gas-phase dissociative electron attachment e⁻ + SnCl(OEt) → SnCl + OEt⁻ by CCSD(T)//ωB97X-D3(BJ) (remark: not checked against measurements) -> thermodynamic threshold (T = 0 K) 1.89 eV
the gas-phase protolysis WOF4 + N2H4 → WO(NH2NH)F3 + HF by ωB97X-D3(BJ) -> internuclear separation of the reacting W–F bond in the first reactant 1.85 Å, Mayer's bond order for the reacting tungsten-fluorine bond in the first-listed reactant 1.02, W Hirshfeld charge (first reactant) 1.01 e, reacting H-N bond distance in reactant 2 1.02 Å, Mayer bond index for the H-N bond that reacts in the second reactant 0.99
isolated system of one neutral beryllium atom and one neutral silver atom, lowest-energy electronic state found by scalar-relativistic r2SCAN -> HOMO eigenvalue at an interatomic distance of 0.125 Å -5.37 eV, HOMO eigenvalue at an interatomic distance of 0.15 Å -5.35 eV, HOMO eigenvalue at an interatomic distance of 0.2 Å -5.24 eV, HOMO eigenvalue at an interatomic distance of 0.25 Å -4.01 eV, HOMO eigenvalue at an interatomic distance of 0.3 Å -3.78 eV, HOMO eigenvalue at an interatomic distance of 0.35 Å -3.84 eV
bond scission in CH$_{2}$CHCHCH* yielding CHCHCHCH* + H* on hexagonal MoSi$_{2}$(10$\bar{1}$1) terminated by Si atoms by harmonic transition-state theory on RPBE//rev-vdW-DF2 (remark: the barrier may be far too high, as the path may not begin at the reactant's lowest pose) -> log10 of the forward rate constant in s⁻¹ at 200 °C 4.5, log10 of the forward rate constant in s⁻¹ at 300 °C 5.9, log10 of the forward rate constant in s⁻¹ at 400 °C 7.0, log₁₀(k_−1/s⁻¹), reverse step, per site with θ = 1 for each reacting adsorbate, T = 300 °C 5.0
amorphous InGaZnO4 of low density (5.53 g/cm³), Ga atom (bonded to 4 O; 3.50 Å from the defect) at an O vacancy holding two H (charge 0; as two H on metals; the missing O was bonded to 1 In and 2 Ga; nearest metals Ga at 1.6 Å, In at 2.2 Å, Ga at 2.5 Å, Zn at 2.9 Å and Ga at 3.6 Å) by LAK on r2SCAN geometries (remark: such values missed their lab check; a learned potential made the glass) -> ⁷¹Ga NMR quadrupolar coupling parameter C_Q 12.3 MHz
Al3Zr (I4/mmm), interstitial N, D023 structure by r2SCAN (remark: not checked against measurements) -> relative formation energy of N (most stable site = 0) under extreme Al-rich conditions, at which a native defect forms at no energy cost 0.81 eV, relative formation energy of N (most stable site = 0) under extreme Zr-rich conditions, at which a native defect forms at no energy cost 0.00 eV, formation energy above that of the most favorable N site, for chemical potentials at the middle of their allowed range 0.00 eV
H-covered Ge(110) surface, apart from the reacting sites, reaction NH3(g) → NH2* + H* (dissociative adsorption) at two bonded surface atoms (bare Ge and bare Ge), lateral cell area of 1.36 nm² by HSE06-D3(BJ)//r2SCAN+rVV10 (remark: not checked against measurements) -> adsorption energy before reaction (negative if bound) -1.22 eV, reaction energy relative to the separated reactants -1.16 eV
gas-phase reaction ZnMeBr → ZnMe + Br by ωB97M-V//PBE0-D3(BJ) -> bond dissociation energy at 298 K (as an enthalpy) 394.5 kJ/mol, Gibbs free energy change of the reaction at 298 K and 1 bar 356 kJ/mol, Gibbs free energy change of the reaction at 500 K and 1 bar 329 kJ/mol, Gibbs free energy change of the reaction at 700 K and 1 bar 303 kJ/mol
amorphous indium gallium zinc oxide with an atomic ratio of In:Ga:Zn = 4:2:3, In atom (bonded to 5 O; to 6 O without the defect; 3.09 Å from the defect) at an O vacancy holding two H (charge 0; as two H on metals; the missing O was bonded to 2 In and 2 Ga; nearest metals Ga at 1.7 Å, Ga at 2.2 Å, In at 2.4 Å, In at 2.4 Å and Zn at 3.6 Å) by r2SCAN (remark: not checked against measurements; a learned potential made the glass; with the core hole its sign may differ) -> In 1s XPS binding energy shift (initial-state approximation) referenced to the mean of all In sites in the defect-free film 0.04 eV, In 1s binding energy shift in the initial-state approximation, relative to the same atom without the defect 0.03 eV
a single Rh adatom at an A step (with a square microfacet), with Mn in every second site of its edge, of Rh(111) by transition-state theory on PBEsol (remark: the same calculation in r2SCAN+rVV10 missed its lab check on barriers; the adatom is metastable, as it's lower once it enters or rearranges the surface; the added element's arrangement is assumed) -> terrace hopping rate per path at 25 °C 1.7e+09 s⁻¹, terrace hopping rate per path at 100 °C 7.2e+09 s⁻¹, terrace hopping rate per path at 250 °C 3.7e+10 s⁻¹, terrace hopping rate per path at 400 °C 9.1e+10 s⁻¹
interstitial O at the asymmetric 77° grain boundary (9 -5 -4 -3)/(-3 8 -5 -7) in hcp Ru, site ranked 10 of 116 from the most stable by a learned potential, 1.09 solute atoms per nm² by PBEsol + Landauer transport (remark: the same calculation in r2SCAN missed its lab check on pure metals' clean boundaries) -> increase in resistance-area product over the clean boundary 0.026 fΩ m², specific resistance 0.732 fΩ m², average electron reflection coefficient, incident from the (9 $\bar{5}$ $\bar{4}$ $\bar{3}$) grain 51.9 %, average electron reflection coefficient, incident from the ($\bar{3}$ 8 $\bar{5}$ $\bar{7}$) grain 55.5 %, Landauer conductance divided by cross-sectional area 0.7337 ×10¹⁵ S/m²
wurtzite-type AlN with calcium substituted on 12.5% and hafnium on 12.5% of the cation sites, zero stress, one Al$_{36}$Ca$_{6}$Hf$_{6}$N$_{48}$ special quasirandom structure (SQS), single-domain by PBEsol (remark: the same calculation in r2SCAN+rVV10 missed its lab check) -> piezoelectric coefficient d$_{33}$ 15.3 pm/V, piezoelectric coefficient d$_{31}$ -5.9 pm/V, piezoelectric coefficient d$_{15}$ -3.5 pm/V, substrate-clamped piezoelectric response d33,f along c 9.20 pm/V
the gas-phase reaction HfCp2Cl2 + H2O → HfCpCl2(OH) + CpH by r2SCAN-D4//PBE0-D3(BJ) (remark: not checked against measurements; the barrier from the reactants' complex may be much higher) -> apparent enthalpy barrier of the single step at 298 K, relative to infinitely separated reactants 58.8 kJ/mol
elemental silicon, Se$_{Si}$ defect, q = +2, n$_{def}$ = 1 × 10²⁰ cm⁻³, no scattering by free carriers by HSE06 (partly with r2SCAN force constants) + T-matrix and Boltzmann transport (remark: the same calculation in r2SCAN missed its lab check on dopants that give free carriers; from a small supercell, whose images affect the defect strongly) -> reduction in lattice thermal conductivity at 300 K 46 %, excess thermal resistivity at 300 K 4.9 m K/kW
aqueous conversion of [B(C4H4O6)(OH)] (trigonal planar, singlet, ligand bound by 2 alcohol O, protonated at carboxyl O ×2) to [B(C4H5O6)(OH)2] (trigonal planar, singlet, ligand bound by 1 alcohol O, protonated at alcohol O and carboxyl O ×2), balanced by liquid water; ligand, in any protonation state: L-tartrate by PBE0-D3(BJ)/SMD//B3LYP-D4 with no outer waters (remark: not checked against measurements) -> change in standard Gibbs free energy at 25 °C 10.4 kJ/mol
amorphous hydrogenated silicon carbide (a-SiC:H) containing 42 at.% hydrogen (Si$_{40}$C$_{44}$H$_{60}$ model), one CH4 molecule, one amorphous cell, at the diffusion path's bottleneck, nearest atom 1.52 Å from its center in the gas-free matrix, minimum penetrant–matrix distance H–H 1.77 Å by transition-state theory on r2SCAN+rVV10 (remark: not checked against measurements; the glass is a bond-switching model; a lower path may be missing; uncertain by an order of magnitude or more; a real film may be far more permeable) -> log₁₀[P/(mol m⁻¹ s⁻¹ Pa⁻¹)] (that cell, dilute gas, 25 °C) -41.6, log₁₀[P/(mol m⁻¹ s⁻¹ Pa⁻¹)] (that cell, dilute gas, 200 °C) -31.9, log₁₀[P/(mol m⁻¹ s⁻¹ Pa⁻¹)] (that cell, dilute gas, 400 °C) -26.9
gas-phase reaction Mg(iPr-amd)2 + NH3 → Mg(NH2)(iPr-amd) + HiPr-amd, iPr-amd: N,N'-diisopropylacetamidinato by PBE0-D3(BJ) (remark: not checked against measurements; the saddle lies below the separated products; the reactants first form a complex; the barrier from the reactants' complex may be much higher) -> apparent enthalpy barrier of the single step at 298 K, relative to infinitely separated reactants -20.4 kJ/mol, ΔS^‡ of the elementary step at 298 K and 1 bar, vs. separated reactants -169 J/(mol K)
beta-Si3N4 (P63/m), Re on Si's site, net spin 2 μB at charge +1 and 1 μB at charge 0 by DD-r2SCAN (remark: such values missed their lab check) -> FWHM at 0 K of the luminescence from electron capture by a centre of charge +1 0.48 eV, PL FWHM (0 K, hole capture, initial charge 0) 0.49 eV
Ti2N (P42/mnm), Ru on Ti's site by r2SCAN (remark: not checked against measurements) -> E$_{sol}$(Ru), μ_Ru = E$_{bulk}$(Ru), μ_Ti = E$_{bulk}$(Ti) 1.98 eV
gaseous WOCl4(OMe2) by PBE0-D3(BJ) -> dipole moment 4.47 D, highest occupied molecular orbital (HOMO) energy -8.58 eV, calculated HOMO–LUMO gap 4.13 eV, E$_{ZPVE}$ 239.9 kJ/mol, entropy at 298 K and standard pressure 492 J/(mol K), harmonic wavenumber of the strongest infrared band 369 cm^-1
Re (P63/mmc), Ru on Re's site at the I2 stacking fault on (0001) by RPBE on r2SCAN geometries (remark: not checked against measurements) -> E$_{seg}$ at the site nearest the fault plane, negative for binding 0.136 eV, E$_{seg}$ at the most stable site near the fault, negative for binding -0.017 eV
CHC overlayer on Ir(111), lateral cell area: 1.03 nm² by RPBE//rev-vdW-DF2 (remark: the surface itself rearranges; at best metastable in rev-vdW-DF2; lies above a mixture of thinner and denser layers in rev-vdW-DF2) -> mean energy of formation per adsorbate from CH$_{4}$(g) and H$_{2}$(g) at 7.8 per nm² 4.08 eV
an isolated pair of neutral Br and Te atoms, lowest electronic state found, relative to the separate atoms by scalar-relativistic r2SCAN (remark: not checked against measurements) -> V(r = 0.7 Å) 909.8 eV, V(r = 0.8 Å) 553.7 eV, V(r = 0.9 Å) 342.7 eV, V(r = 1 Å) 219.7 eV, V(r = 1.1 Å) 145.3 eV, V(r = 1.2 Å) 97.75 eV
NbN (P-6m2), Si migration by the interstitial mechanism by r2SCAN -> q$_{Bader}$(Si) at the transition state 0.97 e, magnetic moment of Si at the transition state 0.0 Bohr magnetons, transition-state relaxation volume 19.5 Å3, shortest Si-N interatomic distance at the saddle point 1.59 Å
gas-phase reaction W(O)Me4 → W(O)Me3 + Me by a collision-limit estimate on ωB97M-V//PBE0-D3(BJ) (remark: not checked against measurements) -> upper bound on log10(k∞/s⁻¹) at 200 °C -1.2, upper bound on log10(k∞/s⁻¹) at 300 °C 2.4, upper bound on log10(k∞/s⁻¹) at 400 °C 4.9
cyclic fragment cyclo[CCHCH$_{2}$CHCHCHCHCH] on the Si-terminated IrSi(011) slab (cell axes b < a < c) by rev-vdW-DF2 -> Bader charge on the adsorbate (net) -1.82 e, ΔΦ upon adsorption (1 adsorbate per 1.57 nm²) -0.58 eV, upper end of the adsorbate's harmonic vibrational spectrum 3039 cm^-1
amorphous HfO2 with 6.7 OH per nm², tricarbonyl(trimethylenemethane)ruthenium adsorbed on a full inhibitor layer of butylphosphonic acid (bound by BuPO3H2 + OH* → PC4H10O3* + H2O; 3.3 per nm²), less one molecule per cell,, 1.19 nm² cell by r2SCAN+rVV10 (remark: not checked against measurements; one patch of a glass that a learned potential made) -> adsorption energy for molecular (undissociated) adsorption, negative if favorable -0.77 eV
reaction TaH3Cp2* → TaH2Cp2* + H* on Si-terminated TaSi2(10-12) by rev-vdW-DF2 (remark: this method puts whole depositions too far uphill) -> reaction energy for separately adsorbed reactants and products -0.94 eV
ScNi$_{2}$Si$_{2}$ (I4/mmm), monocrystalline with (001) top facet, current flow in the plane of that facet and normal to [100], zero surface specularity by r2SCAN + a Boltzmann size-effect model (remark: not checked against measurements; its bulk resistivity comes from a calculation that missed its lab check) -> thin-film resistivity at 295 K and 5 nm thickness 32.6 micro-ohm cm, thin-film resistivity at 295 K and 10 nm thickness 27.0 micro-ohm cm, thin-film resistivity at 295 K and 20 nm thickness 23.9 micro-ohm cm
indium(III) phosphide (F$\bar{4}$3m), 1/2[1$\bar{1}$0](111) slip, shuffle set, ε$_{xx}$ = ε$_{yy}$ = −2% with x and y in the slip plane by LDA on r2SCAN geometries (remark: not checked against measurements) -> unstable stacking energy, atoms relaxed laterally as well as along the fault normal 754 mJ/m²
dissociation step *CHNH → *CH + *NH on the Al-terminated (001) facet of theta-phase CuAl$_{2}$ by RPBE//rev-vdW-DF2 -> activation energy from the adsorbed reactant 1.03 eV
elementary step MoO$_{2}$Br$_{2}$* → MoO$_{2}$Br* + Br* on Zn-covered Mo(110) with 14.3 preadsorbed Zn atoms per nm², lateral cell area: 1.12 nm² by rev-vdW-DF2 (remark: the barrier may be far too high, as the path may not begin at the reactant's lowest pose; DFT didn't follow the whole path) -> Mo-Br bond length in the transition state (breaking bond) 2.57 Å, ν‡ (magnitude of the imaginary frequency, fixed slab) 57 cm^-1, net adsorbate charge at the transition state from Bader analysis -0.79 e, zero-point vibrational energy correction to the forward reaction barrier -0.01 eV